## amorphous SiO2 film surface with an areal OH density of 4.1/nm², HfI4 adsorbed on a full inhibitor layer of butylphosphonic acid (bound by BuPO3H2 + OH* → PC4H10O3* + H2O; 3.4 per nm²), 1.45 nm² periodic slab model
transition-state theory on optB88-vdW//r²SCAN+rVV10 results
remark: not checked against measurements; one patch of a glass that a learned potential made; the slab has a lower form; with estimated vibrations
Arrhenius parameter Ea of molecular desorption at 250 °C: 1.69 eV
log10(k_des/s⁻¹) for molecular desorption at 150 °C: -2.2
log10(k_des/s⁻¹) for molecular desorption at 250 °C: 1.7
log10(k_des/s⁻¹) for molecular desorption at 350 °C: 4.3